Calculated properties

Formula & Symmetry & Case & Functional & Remark & Formation energy E_f [eV] \\
\hline
Cd4S2SeTe & R3m & neutral Te vacancy, 32-atom cell, from the pure elements & WC & doubtful: it includes the strain energy of another functional's geometry & 1.64 \\
wurtzite InN & P6_3mc & neutral N vacancy, 36-atom cell, N-rich growth conditions & DFT (LDA) & - & 1.96 \\
hexagonal GaInO3 & - & neutral Ga-on-In antisite defect, 30-site supercell, all Δμ = 0 relative to the elemental phases & WC & doubtful: it includes the strain energy of another functional's geometry & -0.36 \\
monoclinic GeSi2N4 & Cc & neutral Ge vacancy, 28-site supercell, all Δμ = 0 relative to the elemental phases & DFT (PBEsol) & - & 8.58 \\
monoclinic Sn2Ge3SiN8 & Pm & neutral N vacancy (site 7 of 8), 28-site supercell, all Δμ = 0 relative to the elemental phases & DFT (PBE) & doubtful & 0.86 \\
Ni3IrSi4 & Pm & neutral Ir-on-Ni antisite (site 3 of 3), 32-atom cell, from the pure elements & DFT (r2SCAN) & doubtful: it includes the strain energy of another functional's geometry & -0.62 \\
SiGe & Cm & neutral Si vacancy (next to 2 Ge and 2 Si), 36-atom cell, Ge-rich & DFT (PBEsol) & - & 2.92 \\
rhombohedral Sn3TiS8 & R-3m & neutral S vacancy (next to 3 Sn), 24-site supercell, all Δμ = 0 relative to the elemental phases & DFT (PBEsol) & - & 1.10 \\
GeSi7 & I-42m & neutral Si vacancy (site 3 of 3), 32-atom cell, Ge-rich & DFT (PBE) & - & 3.40 \\
hexagonal Ni2RbCsCl6 & P-6m2 & neutral Cl vacancy (site 2 of 2), 30-site supercell, all Δμ = 0 relative to the elemental phases & DFT (r2SCAN) & - & 2.68 \\
trigonal SnSi2Ge3 & P3m1 & neutral Si-on-Ge antisite defect (next to 3 Si and 1 Sn), 24-site supercell, all Δμ = 0 relative to the elemental phases & r2SCAN+rVV10 & doubtful: it includes the strain energy of another functional's geometry & 0.12 \\
trigonal NbTa3S7Se & P3m1 & neutral S vacancy (site 5 of 7), 36-site supercell, all Δμ = 0 relative to the elemental phases & DFT (LDA) & doubtful: it includes the strain energy of another functional's geometry & 3.09 \\
rhombohedral Sb & R-3m & neutral H interstitial, 32-atom cell, from the pure elements & DFT (PBEsol) & - & 0.97 \\
rhombohedral Ti2CdMgO6 & R3 & neutral Cd-on-Ti antisite defect (site 1 of 2), 40-site supercell, all Δμ = 0 relative to the elemental phases & DFT (PBEsol) & - & 10.01 \\
tetragonal SnHfO4 & I4_1md & neutral Hf-on-Sn antisite defect, 24-site supercell, all Δμ = 0 relative to the elemental phases & SevenNet-l3i5 (machine-learned potential) & - & -5.82 \\
orthorhombic AgCa & Cmcm & neutral Ag vacancy, 24-atom cell, Ca-rich growth conditions & DFT (PBE) & - & 0.14 \\
orthorhombic Al3CoTi2 & Pmm2 & neutral Al vacancy (site 2 of 6), 48-site supercell, all Δμ = 0 relative to the elemental phases & MACE-MPA-0 (machine-learned potential) & - & 1.84 \\
fluorite-type CoSi2 & Fm-3m & neutral Co vacancy, 24-atom cell, Co-rich & DFT (r2SCAN) & - & 2.52 \\
GaAl5N6 & P3m1 & neutral Al vacancy (site 1 of 5), 48-atom cell, from the pure elements & r2SCAN+D4 & doubtful: it includes the strain energy of another functional's geometry & 9.30 \\
rhombohedral Al2RuB6 & R-3m & neutral B-on-Al antisite defect, 36-site supercell, all Δμ = 0 relative to the elemental phases & DFT (PBE) & - & 0.44 \\
Ga2SiO5 & Pnma & neutral Si interstitial, 32-atom cell, from the pure elements & DFT (r2SCAN) & doubtful: it includes the strain energy of another functional's geometry & 4.49 \\
trigonal ScGe2SbTe5 & P3m1 & neutral Sc vacancy, 36-site supercell, all Δμ = 0 relative to the elemental phases & SevenNet-0 (machine-learned potential) & doubtful: it includes the strain energy of another functional's geometry & 3.79 \\
SiGe3N4O2 & P1 & neutral O interstitial, 30-atom cell, from the pure elements & MACE-MPA-0 (machine-learned potential) & - & 0.68 \\
Zr2V2GeSi & P4mm & neutral V interstitial, 24-atom cell, from the pure elements & r2SCAN+rVV10 & - & 4.51 \\